r2SCAN predicts that LaY2Sn7 in Cmmm, orthorhombic has an energy of formation of -0.57 eV/atom.
r2SCAN predicts that Ca3Y3Ni4 in Amm2, orthorhombic has an energy of formation of -0.13 eV/atom.
r2SCAN gives LaScAg in P4/nmm, tetragonal an energy of formation of -0.18 eV/atom.
r2SCAN+rVV10 gives In2SnSe5 in P1, triclinic an energy of formation of -0.47 eV/atom.
r2SCAN+rVV10 gives C10H8N2S2 in P21/c an energy of formation of -0.01 eV/atom.
r2SCAN gives LaNiP in P6_3/mmc, hexagonal an energy of formation of -1.28 eV/atom.
r2SCAN gives MgAgAu4Zn2 in R-3m an energy of formation of -0.27 eV/atom.
r2SCAN+U gives CoRuAsO6 in P-31c an energy of formation of -1.31 eV/atom.